Calculated properties

magnesium lead sulfide (MgPb3S4) [R-3m, rhombohedral] | r2SCAN | density: 6.604 g/cm³ | mean distance to the nearest neighbour: 2.864 Å | lattice constant a: 4.069 Å | lattice constant c: 40.73 Å | mean distance from the Mg site to its 6 nearest neighbours: 2.716 Å
In4S2SeTe3 [Imm2, orthorhombic] | r2SCAN | density: 6.111 g/cm³ | mean distance to the nearest neighbour: 2.803 Å | lattice constant a: 4.161 Å | lattice constant b: 5.712 Å | lattice constant c: 22.53 Å | mean distance from the In site to its first shell of neighbours: 2.945 Å
titanium iron boride (TiFe2B4) [Immm, orthorhombic] | PBEsol | density: 5.944 g/cm³ | mean distance to the nearest neighbour: 1.933 Å | lattice constant a: 2.965 Å | lattice constant b: 3.050 Å | mean distance from the Fe site to its 7 nearest neighbours: 2.149 Å
MgCd4Zn3Se8 [P3m1] | HSE06 | density: 5.113 g/cm³ | mean distance to the nearest neighbour: 2.545 Å | lattice constant a: 4.203 Å | lattice constant c: 27.64 Å | mean distance from the Se site to its 4 nearest neighbours: 2.581 Å
Cd2BeTe2Se [Cm, monoclinic] | PBEsol | density: 5.612 g/cm³ | mean distance to the nearest neighbour: 2.539 Å | lattice constant a: 22.59 Å | lattice constant b: 4.271 Å | lattice constant c: 7.367 Å | β of the conventional cell: 108.9 °
W-Co-Pt compound WCoPt6 [Fmmm, orthorhombic] | PBEsol | density: 20.18 g/cm³ | mean distance to the nearest neighbour: 2.684 Å | lattice constant a: 5.465 Å | lattice constant b: 7.735 Å | lattice constant c: 11.01 Å | mean distance from the Pt site to its 12 nearest neighbours: 2.746 Å
thallium lead selenide (Tl2PbSe3) [C2/m, monoclinic] | PBEsol | density: 8.704 g/cm³ | mean distance to the nearest neighbour: 2.939 Å | lattice constant a: 13.49 Å | lattice constant b: 5.878 Å | lattice constant c: 8.693 Å | β of the conventional cell: 109.2 °
C14H26PdO6 [P-1, triclinic] | r2SCAN+rVV10 | density: 1.666 g/cm³ | mean distance to the nearest neighbour: 1.131 Å | lattice constant a: 5.251 Å | lattice constant b: 9.047 Å | lattice constant c: 9.276 Å | mean distance from the Pd site to its 6 nearest neighbours: 2.283 Å
tantalum niobium carbide (TaNb5C6) [Amm2, orthorhombic] | r2SCAN | density: 8.570 g/cm³ | mean distance to the nearest neighbour: 2.267 Å | lattice constant a: 5.728 Å | lattice constant b: 3.057 Å | lattice constant c: 15.88 Å | mean distance from the C site to its 6 nearest neighbours: 2.273 Å
Pd4FeNi4 [I4/mmm] | r2SCAN | density: 10.36 g/cm³ | mean distance to the nearest neighbour: 2.510 Å | lattice constant a: 7.832 Å | lattice constant c: 3.746 Å | mean distance from the Fe site to its 12 nearest neighbours: 2.557 Å
lead zirconate [R3c, rhombohedral] | PBEsol | density: 8.117 g/cm³ | mean distance to the nearest neighbour: 2.125 Å | lattice constant a: 5.836 Å | lattice constant c: 14.42 Å | mean distance from the Zr site to its 6 nearest neighbours: 2.100 Å; vs expt.: PbZrO3 (Pbam): density 8.3 g/cm³
Co3GeO4 [I-42m, tetragonal] | r2SCAN | density: 5.638 g/cm³ | mean distance to the nearest neighbour: 1.872 Å | lattice constant a: 4.517 Å | lattice constant c: 9.048 Å | mean distance from the Co site to its 4 nearest neighbours: 2.022 Å
silicon mononitride [Pnnm, orthorhombic] | HSE06 | density: 2.812 g/cm³ | mean distance to the nearest neighbour: 1.735 Å | lattice constant a: 4.786 Å | lattice constant b: 7.215 Å | lattice constant c: 2.879 Å | mean distance from the Si site to its 4 nearest neighbours: 1.893 Å; vs expt.: SiN (phase not stated): density 3.17 g/cm³ (silicocyanogen, (Si2N2)x)
Be2Sn3Se3Te2 [R3m, rhombohedral], at 4 GPa | r2SCAN | density: 6.159 g/cm³ | mean distance to the nearest neighbour: 2.608 Å | mean distance from the Sn site to its 6 nearest neighbours: 3.024 Å
hafnium zirconium sulfide (HfZrS4) [P-3m1, trigonal] | r2SCAN+D3(BJ) | density: 4.885 g/cm³ | mean distance to the nearest neighbour: 2.552 Å | lattice constant a: 3.651 Å | lattice constant c: 46.88 Å | mean distance from the Zr site to its 6 nearest neighbours: 2.558 Å
lithium silver thallium selenide (LiAg2TlSe2) [P-3m1, trigonal] | PBEsol | density: 7.412 g/cm³ | mean distance to the nearest neighbour: 2.773 Å | lattice constant a: 4.462 Å | lattice constant c: 7.602 Å | mean distance from the Li site to its 12 nearest neighbours: 2.978 Å
Y3PtLi2 [P-3m1] | r2SCAN | density: 5.780 g/cm³ | mean distance to the nearest neighbour: 3.052 Å | lattice constant a: 5.010 Å | lattice constant c: 6.287 Å | mean distance from the Li site to its 14 nearest neighbours: 3.305 Å
C7H4Br2O [P21, monoclinic] | HSE06+D3 | density: 2.267 g/cm³ | mean distance to the nearest neighbour: 1.274 Å | lattice constant a: 4.009 Å | lattice constant b: 15.02 Å | lattice constant c: 6.423 Å | β of the conventional cell: 90.58 °
Lu-Pd-Sn compound LuPdSn2 [P4/nmm, tetragonal] | PBEsol | density: 10.01 g/cm³ | mean distance to the nearest neighbour: 2.893 Å | lattice constant a: 4.361 Å | lattice constant c: 9.047 Å | mean distance from the Lu site to its 12 nearest neighbours: 3.134 Å
In4Al2N5As [P3m1] | r2SCAN+rVV10 | density: 5.888 g/cm³ | mean distance to the nearest neighbour: 2.065 Å | lattice constant a: 3.309 Å | lattice constant c: 19.58 Å | mean distance from the Al site to its 4 nearest neighbours: 1.957 Å
lithium iron iodide (LiFeI4) [P2/m, monoclinic], spins alternating (010) planes | r2SCAN+rVV10 | density: 4.955 g/cm³ | mean distance to the nearest neighbour: 2.777 Å
Cs4TiO4 [C2/m] | r2SCAN | density: 4.811 g/cm³ | mean distance to the nearest neighbour: 2.352 Å | lattice constant a: 10.40 Å | lattice constant b: 6.799 Å | lattice constant c: 6.590 Å | β of the conventional cell: 107.6 °
Tl3SO3F3 [R3] | r2SCAN | density: 5.582 g/cm³ | mean distance to the nearest neighbour: 2.050 Å | lattice constant a: 6.335 Å | lattice constant c: 19.26 Å | mean distance from the S site to its 6 nearest neighbours: 2.404 Å
CdPb3Se2Te2 [R3m] | HSE06 | density: 7.916 g/cm³ | mean distance to the nearest neighbour: 3.059 Å | lattice constant a: 4.402 Å | lattice constant c: 43.01 Å | mean distance from the Cd site to its 6 nearest neighbours: 2.990 Å
Cu3AsS4 [Pmc21] | r2SCAN | density: 4.481 g/cm³ | mean distance to the nearest neighbour: 2.257 Å | lattice constant a: 7.119 Å | lattice constant b: 6.206 Å | lattice constant c: 6.605 Å; vs expt.: Cu3AsS4 (enargite, Pmn21): density 4.4 g/cm³ (mineral, specific gravity)
VSe2 [P-3m1], spins alternating (10-11) planes | rev-vdW-DF2 | density: 5.902 g/cm³ | mean distance to the nearest neighbour: 2.480 Å
SnK2BrI3 [I4mm, tetragonal] | HSE06 | density: 3.252 g/cm³ | mean distance to the nearest neighbour: 3.097 Å | lattice constant a: 6.200 Å | lattice constant c: 17.47 Å | mean distance from the K site to its first shell of neighbours: 3.956 Å
Al3SbAs2 [P-3m1, trigonal], P3m1 order with 33% unlike pairs | r2SCAN | density: 4.891 g/cm³ | mean distance to the nearest neighbour: 2.645 Å | lattice constant a: 3.761 Å | lattice constant c: 19.55 Å
barium zirconium tin oxide (BaZrSn2O7) [C2, monoclinic] | HSE06 | density: 5.331 g/cm³ | mean distance to the nearest neighbour: 2.006 Å | lattice constant a: 7.601 Å | lattice constant b: 9.181 Å | lattice constant c: 5.222 Å | β of the conventional cell: 98.89 °
ZrHfFeLiO6 [R3, rhombohedral] | HSE06 | density: 6.226 g/cm³ | mean distance to the nearest neighbour: 2.020 Å | lattice constant a: 5.325 Å | lattice constant c: 13.96 Å | mean distance from the Zr site to its 3 nearest neighbours: 2.015 Å
CdZn4S3Se2 [R3m, rhombohedral] | r2SCAN | density: 5.781 g/cm³ | mean distance to the nearest neighbour: 2.590 Å | lattice constant a: 3.697 Å | lattice constant c: 45.73 Å | mean distance from the Zn site to its 6 nearest neighbours: 2.593 Å
HfNb9 [P4/mmm] | r2SCAN | density: 9.163 g/cm³ | mean distance to the nearest neighbour: 2.855 Å | lattice constant a: 3.319 Å | lattice constant c: 16.69 Å | mean distance from the Hf site to its 8 nearest neighbours: 2.993 Å